Computed values

With rev-vdW-DF2, we obtain for the reaction Hf(N(CH3)2)2Cp(NH)* → Hf(HN(CH3)2)(N(CH3)2)CpN* on Hf/N-terminated HfN(100) (remark: the barrier may be far too high, as the path may not begin at the reactant's lowest pose; further bonds break past the saddle) a r(N···H) of the scissile bond in the transition structure of 1.21 Å, a N-H bond length in the transition state (forming bond) of 1.40 Å, an absolute value of the transition-state imaginary frequency, frozen slab of 988 cm⁻¹, a Bader charge on the adsorbate in the transition state (net) of -1.02 e and a ZPE difference between transition state and initial state of -0.14 eV. With rev-vdW-DF2, we obtain for N₂H₄* → NH₂NH* + H* on Ir(211) precovered with 1.6 hfac nm⁻² (1.82 nm² cell, hfac: hexafluoroacetylacetonate) a r(N···H) of the scissile bond in the transition structure of 1.51 Å, an absolute value of the transition-state imaginary frequency, frozen slab of 1048 cm⁻¹, a Bader charge on the adsorbate in the transition state (net) of 0.09 e and a ZPE difference between transition state and initial state of -0.22 eV. With rev-vdW-DF2, we obtain for the elementary step N₂H₄* → NH₂NH* + H* on EtCp-covered Rh(111) (1.9 EtCp nm⁻²) (surface cell area 1.57 nm²) a r(N···H) of the scissile bond in the transition structure of 1.54 Å, an absolute value of the transition-state imaginary frequency, frozen slab of 844 cm⁻¹, a Bader charge on the adsorbate in the transition state (net) of -0.07 e and a ZPE difference between transition state and initial state of -0.22 eV.